{"compound": "B diffusion along the coincidence interface of Cu(111) with bcc Ta(110)", "system": "matched at 14:10 surface cells, rotated by 10.2°, Ta strained by 3.1% and -2.7%", "method": "DFT (PBEsol)", "remark": "the same calculation in r2SCAN missed its lab check; an idealized interface", "energy change on segregation from the lowest-energy site in bulk Cu (negative if energetically favourable) [eV]": -1.79}
{"compound": "Al diffusion along the coincidence interface between Cu (111) and Mo (110)", "system": "matched at 10:8 surface cells, rotated by 5.3°, Mo strained by 0.3% and -1.7%", "method": "DFT (PBEsol)", "remark": "the same calculation in r2SCAN missed its lab check; an idealized interface", "energy change on segregation from the lowest-energy site in bulk Cu (negative if energetically favourable) [eV]": -0.18}